Calculated properties

Calculations on Al4CN2O (I-42m) with r²SCAN yield a calculated widest gap in the density of states around EF of 2.478 eV and a calculated HOMO-LUMO gap of 2.478 eV.

With HSE06+D3(BJ), we obtain for a neutral vacancy on the Zr sublattice (site 2 of 2) in ordered Hf0.6Zr0.4S1.8Se0.2 (P3m1, trigonal) (cell size N_atoms = 45) a calculated widest gap in the density of states around EF of 1.190 eV and a calculated HOMO-LUMO gap of 1.190 eV.

Calculations on a Pb substitutional on Na in ordered K0.5Na0.5TaO3 (Fm-3m, cubic) (sublattice concentration 1/4) with LMBJ yield a calculated widest gap in the density of states around EF of 3.930 eV and a calculated HOMO-LUMO gap of 0.000 eV.

In the lab, undoped In2 Se4 Zn1 (phase not stated) shows a band gap of 1.82 eV (single crystal, photoelectric measurements). Calculations on an Ag substitutional on Zn in In2 Se4 Zn1 (I4_1/amd, tetragonal) (sublattice concentration 1/4) with HSE06 yield a calculated widest gap in the density of states around EF of 0.959 eV and a calculated HOMO-LUMO gap of 0.000 eV.

With HSE06, we obtain for a neutral vacancy on the O sublattice (2-fold site) in Hg2 O3 Zn1 (Cmc2_1, orthorhombic) (cell size N_atoms = 36) a calculated widest gap in the density of states around EF of 1.164 eV and a calculated HOMO-LUMO gap of 1.164 eV.

Calculations on a Ti substitutional on vanadium in Cd1 Cl6 V2 (C2/m, monoclinic) (sublattice concentration 1/6) with HSE06 (remark: not the ground state) yield a calculated widest gap in the density of states around EF of 2.412 eV, a calculated HOMO-LUMO gap of 2.412 eV, a total magnetic moment per cell of 17 Bohr magnetons and a largest local magnetic moment (spin contribution) of 2.645 Bohr magnetons.

With HSE06, we obtain for Ga substituting for Si in Cu2HgSiS3Te (Cm) (1 in 4) (remark: doubtful: a missing or small moment may come from starting with too little spin, or none) a calculated widest gap in the density of states around EF of 1.207 eV and a calculated HOMO-LUMO gap of 0.000 eV.

Calculations on YAlO3 (Pnma) with GW (G0W0@r2SCAN) yield a calculated widest gap in the density of states around EF of 8.001 eV and a calculated HOMO-LUMO gap of 8.001 eV.